Simulation summary

Q: What does RS-DDH give for aluminium monoxycarbide [P4̄m2] (+1% equibiaxial strain in (001))?
A: The calculated smallest valence-to-conduction band gap at the same k-point is 2.693 eV.

Task: estimate the DFT-r2SCAN result for bismuth oxyselenide [I4/mmm] (+2.4% shear, axes [100] and [001]).
Answer: calculated smallest valence-to-conduction band gap at the same k-point 1.755 eV

Task: estimate the N12 result for Li2MgZnH6 [R3] (at 12 GPa).
Answer: calculated smallest valence-to-conduction band gap at the same k-point 3.654 eV

Q: What does DFT (LDA) give for germanium disulphide [Ibam]?
A: The calculated smallest valence-to-conduction band gap at the same k-point is 1.814 eV.

Task: estimate the r2SCAN+SOC result for KCdTlCl6 [P312].
Answer: calculated smallest valence-to-conduction band gap at the same k-point 2.866 eV

Q: What does DFT-HSE06 give for anhydrous magnesium sulfate [Pmn2₁] (in the CdSO₄ lattice)?
A: The calculated smallest valence-to-conduction band gap at the same k-point is 7.033 eV.

Task: estimate the DFT-HSE06 result for Ga₃B₂Sb₅ [Imm2].
Answer: calculated smallest valence-to-conduction band gap at the same k-point 0.762 eV

Task: estimate the DFT-PBEsol result for Mg2HgZnS4 [P3m1] (at 2 GPa).
Answer: calculated smallest valence-to-conduction band gap at the same k-point 1.176 eV

In the lab, unstrained CdSnAs2 (chalcopyrite, I-42d) shows a band gap of 0.26 eV (0 K).
Q: What does HSEsol give for chalcopyrite CdSnAs2 [I-42d] (-0.8% biaxial strain in the (110) plane)?
A: The calculated smallest valence-to-conduction band gap at the same k-point is 0.215 eV.

Task: estimate the DFT-r2SCAN result for Ca₃SnSe₄ [P4/mmm] (at a pressure of 0.5 GPa).
Answer: calculated smallest valence-to-conduction band gap at the same k-point 0.536 eV

Q: What does DFT-HSE06 give for Ca₂LaNbO₆ [R3] (-2% equibiaxial strain in (0001))?
A: The calculated smallest valence-to-conduction band gap at the same k-point is 5.414 eV.

Q: What does DFT-HSE06 give for Mg2Sc2MoWO8 [C2/m] (+0.75% uniaxial strain along [010]) (remark: not the ground state)?
A: The calculated smallest valence-to-conduction band gap at the same k-point is 1.923 eV, the maximum local spin moment is 1.703 μB, the E_strain is 0.453 meV per atom and the uniaxial stress (tension positive) is 1.664 GPa.